Computed values

Calculations on a neutral Cd-on-Mg antisite in MgCd2SnO4 (Amm2) (32-atom cell) with LDA (remark: doubtful: a label or description may not fit the structure that was computed) yield a computed widest gap near the Fermi level of 0.680 eV.

Calculations on Li2O4Se (P4122, no. 91) with SOGGA (remark: doubtful) yield a hole mass (harmonic mean over directions) of 2.902 m_e.

With optB88-vdW, we obtain for the In2MgSr8(010) surface (Immm, no. 71) (9.6-Å-thick slab) a computed band gap of 0.00 eV.

Calculations on Pb substituting for Si in Ca2Pd6Si (R-3m) (1 in 4) with r2SCAN yield a density of states within about 0.4 eV of the Fermi level of 0.232 states/eV per atom.

With HSE06, we obtain for the CeO4Sr2(100) surface (Pbam, no. 55) (6.1-Å-thick slab) an electron affinity of 2.53 eV.

Calculations on the (0001) surface of Lu2O3 (R-3c) (4.9 Å film) with PBEsol yield an electron affinity of 1.47 eV. Experiment gives Lu2O3 (Ia-3) an electron affinity of 2 eV.

With PBEsol+DMFT, we obtain for Ta at the Nb position (Ta(Nb)) in NbTe4Zr (P-3m1, no. 164) (sublattice concentration 1/4) a largest lasting moment of a d shell in the paramagnet of 0.339 μB and a largest instantaneous moment of a d shell of 1.810 μB.

With PBEsol, we obtain for Co2RuSc3Sn3 (P-62m, no. 189) a density of states within about 0.2 eV of the Fermi level of 0.693 states/eV per atom, a spin polarisation near the Fermi level of -0.59 %, a shear modulus (Hill average) of 52.62 GPa, a Young's modulus (Hill average) of 138.7 GPa, an elastic constant C11 of 208.2 GPa and an elastic constant C12 of 120.1 GPa.

Calculations on ordered CuI0.5Cl0.5 (P-4m2, no. 115) with r2SCAN+D4 yield a volume of 22.8 Å³ per atom.

With PBEsol, we obtain for Au at the Cu position (Au(Cu)) (3-fold site) in Ba3Cu4Sb4 (P-1, no. 2) (sublattice concentration 1/12) a lattice constant a of 4.561 Å, a lattice constant b of 4.728 Å, a lattice constant c of 13.55 Å, a mean distance from the doped site to its 3 nearest neighbours of 2.698 Å and a change in volume per atom of 0.788 %.

With r2SCAN, we obtain for the Fe5Ir(010) surface (Cmmm, no. 65) (4.3-Å-thick slab) a density of states within about 0.2 eV of the Fermi level of 0.964 states/eV per atom, a spin polarisation near the Fermi level of -77.05 % and a largest spin moment on one atom of 3.301 μB.

Calculations on Cr substituting for Ti in TiRh3 (Pm-3m) (1 in 8) with HSE06 yield a density of states within about 0.4 eV of the Fermi level of 0.475 states/eV per atom.

Calculations on the (100) surface of ScNb2Si2 (P4/mbm) (10.3 Å film) with PBEsol yield a work function of 3.95 eV.

With r2SCAN, we obtain for F substituting for O (site 2 of 3) in RbSO2H (C2/m) (1 in 16) a substitution energy of 0.70 eV.

Calculations on AgAl2Co (Fm-3m, no. 225) with PET-OMat-S (machine-learned potential) yield a volume of 14.0 Å³ per atom.

With LDA, we obtain for W3Se5S (Cm) (remark: doubtful) a mean electron effective mass of 0.67 electron masses.

With BEEF-vdW, we obtain for a (100) film of CuAl8 (about 8 Å thick ({110} on the underlying cubic axes), with Ga for the outermost Al) a work function of 4.18 eV.

Calculations on a neutral V-on-Nb antisite in Nb2V5Mo5 (C2/m) (36-atom cell, from the pure elements) with MACE-MPA-0 (machine-learned potential) yield a formation energy of -0.01 eV.

With r2SCAN, we obtain for Mg2P2Pt5 (P4/mmm, no. 123) a bulk modulus of 178 GPa.

With PBEsol, we obtain for Ag2ZnAsSe4 (I-4) a computed band gap of 0.00 eV.

With r2SCAN, we obtain for Ag2Cl3Na (I4/mmm, no. 139) a formation energy of -1.13 eV per atom.

With PBEsol, we obtain for a thin film exposing the (100) face of MgPSn (~9 Å thick, indexed on the ordered crystal's axes) a work function of 3.63 eV.

With HSE06, we obtain for K at the La position (K(La)) in La3Ru2 (R-3c, no. 167) (sublattice concentration 1/18) a density of states within about 0.4 eV of the Fermi level of 0.448 states/eV per atom.

With PBEsol, we obtain for the CaPb(110) surface (P4/mmm, no. 123) (12.6-Å-thick slab) a computed band gap of 0.00 eV.

Calculations on SrNi2Si2N (I4/mmm) with HSE06 yield a density of states within about 0.2 eV of the Fermi level of 0.239 states/eV per atom.

With r2SCAN+SOC, we obtain for the (010) surface of Au3In4Sb2 (Immm) (9.4 Å film) (remark: doubtful: it includes the strain energy of another functional's geometry) a surface energy of 0.45 J/m².

Calculations on a sheet of GaSnTe (R-3m) (1 layer) with HSE12 (remark: doubtful) yield a computed band gap of 0.22 eV.

Calculations on a sheet of TaMo2Se6 (Cm) (1 layer) with r2SCAN+D3(BJ) yield a mean distance to the nearest neighbour of 2.539 Å, a height between the outermost atoms of 3.335 Å, a lattice constant a of 3.370 Å and a lattice constant b of 17.50 Å.

Calculations on a thin film exposing the (110) face of CuTaZn2 (roughly 8 Å in thickness, outermost Cu sites occupied by Ni) with r2SCAN yield a work function of 4.38 eV.

With HLE17, we obtain for a neutral K vacancy in K2Li2PbO4 (C2/m) (27-atom cell) a net spin moment of the cell of 1 μB and a largest spin moment on one atom of 0.573 μB.

With HSE06, we obtain for the Br3PbTl(100) surface (Cmcm, no. 63) (8.7-Å-thick slab) a mean distance to the nearest neighbour of 2.918 Å, a distance between the film's outermost nuclei of 7.226 Å and a shortest distance between two atoms of 2.769 Å.

Calculations on Fe2Nb (Fd-3m, no. 227) with PBEsol yield a density of states within about 0.4 eV of the Fermi level of 1.337 states/eV per atom, a spin polarisation near the Fermi level of -4.09 % and a largest spin moment on one atom of 0.997 μB.